Simulation summary

The reaction Mo(CO)6 → MoC6O6(NH2)* (in which the surface's Si-N bond parts, with what it took from the surface in brackets) at a full inhibitor layer of butylamine (bound by BuNH2 → C4H11N*; 1.7 per nm²) on a-Si3N4 with 4.3 NH2/nm² and 4.3 NH/nm² (1.16 nm² cell, gas at 10 Pa) was studied in transition-state theory on optB88-vdW//r²SCAN+rVV10 (remark: not checked against measurements; its edge-sharing tetrahedra may be unusually reactive; one patch of a glass that a learned potential made; the product can fall back, so it assumes a further step that takes 1 s; the slab has a lower form; with estimated vibrations), where its log10 of the net turnover frequency in s⁻¹ at 150 °C, neglecting competing reactions equals -8.6, its log10 of the net turnover frequency in s⁻¹ at 250 °C, neglecting competing reactions equals -7.4 and its log10 of the net turnover frequency in s⁻¹ at 350 °C, neglecting competing reactions equals -7.5.